DFT results

When hexagonal ZrAuZn$_{4}$ (P6/mmm) (+1.6% (11$\bar{2}$0) biaxial strain, out-of-plane dimension fixed) is calculated with PET-MAD-S 1.6 (machine-learned potential), the energy difference ΔE with respect to the unstrained lattice is 5.972 meV atom⁻¹ and the half-trace of the in-plane stress tensor (compression negative) is 3.649 GPa.
We ran HSE06 on cubic Be$_{4}$Se$_{3}$O (P$\bar{4}$3m) and found that its E$_{form}$ is -1.14 eV atom⁻¹.
We ran PBEsol on cubic ScCu$_{4}$Au (F$\bar{4}$3m) and found that its electronic density of states near the Fermi level (within about 0.2 eV) is 0.591 states/eV per atom, its arithmetic mean of the Voigt and Reuss shear moduli is 53.90 GPa, its VRH Young's modulus is 144.4 GPa, its C$_{11}$ is 218.8 GPa, its C$_{12}$ is 116.1 GPa and its C$_{44}$ is 55.68 GPa.
We ran PBEsol on tetragonal Ba$_{2}$H$_{2}$BrI (P4mm) and found that its mean atomic volume is 26.0 Å3/atom.
We ran r2SCAN on L1₂-ordered Pt$_{3}$Ag and found that its wavenumber of the lowest-lying optical phonon at the Brillouin zone centre (negative if imaginary) is 120.9 cm^-1, its EPC constant λ is 0.410 and its mean free path of electrons at 300 K is 10.68 nm.
When cubic TaRhSn (F$\bar{4}$3m) is calculated with SCAN, the mean atomic volume is 19.1 Å3/atom.
When tetragonal Zn$_{2}$YSnN (P4/mmm) is calculated with LDA, the electronic density of states near the Fermi level (within about 0.2 eV) is 0.160 states/eV per atom.
When rhombohedral SrCaPt$_{3}$Zn (R3m) (+0.75% [1$\bar{1}$00] uniaxial strain) is calculated with HSE06, the computed bandgap energy is 0.00 eV.
When monoclinic CaZrGe$_{2}$O$_{7}$ (C2) is calculated with r2SCAN+D3(BJ)-ATM, the computed bandgap energy is 4.86 eV.
We ran rVV10 on monoclinic Hf$_{2}$ZrS$_{2}$Se$_{2}$Te$_{2}$ (C2/m) and found that its E$_{form}$ is -1.24 eV atom⁻¹.
We ran PET-MAD-S 1.6 (machine-learned potential) on orthorhombic BaSrMg (Imma) and found that its E$_{form}$ is 0.01 eV atom⁻¹.
When MgGeS2 (R-3m) is calculated with r2SCAN, the computed bandgap energy is 1.23 eV.
We ran TASK on rhombohedral LiNbTeO$_{6}$ (R3) and found that its m$_{e}$* is 0.62 m₀.
When Cu2MgSiTe4 (I-42m) is calculated with PBEsol, the harmonic average of the effective mass of holes over crystal directions is 0.199 m₀, the arithmetic mean of the Voigt and Reuss shear moduli is 20.96 GPa, the VRH Young's modulus is 55.68 GPa, the C$_{11}$ is 72.97 GPa and the C$_{12}$ is 46.87 GPa.
When tetragonal Fe$_{2}$Co$_{3}$Mn (P4mm) is calculated with BLYP, the computed bandgap energy is 0.00 eV.
When rhombohedral KYSe$_{2}$ (R3m) is calculated with HSE06 (remark: doubtful: it includes the strain energy of another functional's geometry), the E$_{form}$ is -1.97 eV atom⁻¹.